First-principles data

| Formula | System | Functional | Remark | Result |
|---|---|---|---|---|
| amorphous Si3N4 film surface with NH2 and NH site densities of 4.3 and 4.3 nm⁻², respectively | reaction N-H* + BCl3 → N-BCl2* + HCl, 1.16 nm² cell | rev-vdW-DF2//r²SCAN+rVV10 | r2SCAN+rVV10 missed its lab check on barriers; its edge-sharing tetrahedra may be unusually reactive; one patch of a glass that a learned potential made; the slab has a lower form | apparent barrier (transition state vs. separated reactants) -1.19 eV |
| methylated amorphous SiO2 as a model for SiOCH, with 2.8 Si–CH3 nm⁻² and 1.4 OH nm⁻² | reaction Ru(tmm)(CO)3 → Ru(tmm)(CO)2* + CO (Ru(tmm)(CO)3 = tricarbonyl(trimethylenemethane)ruthenium) at a full inhibitor layer of butyltrihydroxysilane (bound by Si(nBu)(OH)3 → SiC4H11O3* + H*; 2.8 per nm²), less one molecule per cell,, 1.45 nm² cell | rev-vdW-DF2//r²SCAN+rVV10 | not checked against measurements; from a constrained structure, not a true saddle; one patch of a glass that a learned potential made; the slab may have a lower form | apparent barrier (transition state vs. separated reactants) 1.44 eV; activation barrier from the adsorbed state 2.11 eV; change in transition-state energy due to the inhibitor (inhibited − uninhibited, most favorable site on each) 0.23 eV |
| Ru(0001) (clean surface) | reaction HfCp(OMe)3 → C8H13HfO3* + H* (by C-H scission; HfCp(OMe)3 = (cyclopentadienyl)trimethoxohafnium) at a full inhibitor layer of acetylacetone (enol) (bound by Hacac → C5H7O2* + ½ H2; 2.5 per nm²), 1.57 nm² cell | rev-vdW-DF2//r²SCAN+rVV10 | not checked against measurements; the inhibitors move aside, over an unknown barrier | apparent barrier (transition state vs. separated reactants) 0.48 eV; activation barrier from the adsorbed state 1.23 eV; change in transition-state energy due to the inhibitor (inhibited − uninhibited, most favorable site on each) 2.31 eV; energy change of reaction from isolated reactants to adsorbed products 0.13 eV |
| amorphous Al2O3 with 7.2 OH per 100 Å² of surface | reaction O-H* + Ru(EtCp)2 → O-Ru(EtCp)* + EtCpH (Ru(EtCp)2 = bis(ethylcyclopentadienyl)ruthenium) at a full inhibitor layer of butylphosphonic acid (bound by BuPO3H2 + OH* → PC4H10O3* + H2O; 5.4 per nm²), less one molecule per cell,, 1.11 nm² cell | optB88-vdW//r²SCAN+rVV10 | not checked against measurements; a structure isn't fully relaxed; from a constrained structure, not a true saddle; one patch of a glass that a learned potential made; the reference layer relaxed to a lower form; the slab has a lower form | apparent barrier (transition state vs. separated reactants) 5.39 eV; activation barrier from the adsorbed state 6.52 eV; change in transition-state energy due to the inhibitor (inhibited − uninhibited, most favorable site on each) 4.85 eV |
| amorphous HfO2 with 6.7 OH per 100 Å² of surface | reaction HfCl4 → HfCl3* + Cl* at a full inhibitor layer of butanethiol (bound by BuSH + OH* → C4H9S* + H2O; 3.3 per nm²), less one molecule per cell,, 1.19 nm² cell | ωB97M-V//r²SCAN+rVV10 | not checked against measurements; one patch of a glass that a learned potential made | apparent barrier (transition state vs. separated reactants) -1.22 eV; activation barrier from the adsorbed state 0.57 eV; change in transition-state energy due to the inhibitor (inhibited − uninhibited, most favorable site on each) 1.32 eV; energy change of reaction from isolated reactants to adsorbed products -1.49 eV |
| Cu(111) (clean surface) | reaction Hf(NMe2)4 → C8H23HfN4* + H* (by C-H scission; Hf(NMe2)4 = tetrakis(dimethylamido)hafnium) at a full inhibitor layer of pivalic acid (bound by tBuCOOH → C5H9O2* + ½ H2; 3.4 per nm²), less one molecule per cell,, 1.48 nm² cell | rev-vdW-DF2//r²SCAN+rVV10 | not checked against measurements; the inhibitors move aside, over an unknown barrier | apparent barrier (transition state vs. separated reactants) 0.10 eV; activation barrier from the adsorbed state 1.02 eV |
| bare W(110) | reaction Hf(OtBu)4 → C16H35HfO4* + H* (by C-H scission; Hf(OtBu)4 = tetrakis(tert-butoxo)hafnium) at a full inhibitor layer of 3-hexyne (bound by hexyne → C6H9* + ½ H2; 3.4 per nm²), 1.48 nm² cell | r²SCAN+rVV10 | not checked against measurements | apparent barrier (transition state vs. separated reactants) 1.98 eV; activation barrier from the adsorbed state 2.84 eV; change in transition-state energy due to the inhibitor (inhibited − uninhibited, most favorable site on each) 4.89 eV; energy change of reaction from isolated reactants to adsorbed products 1.40 eV |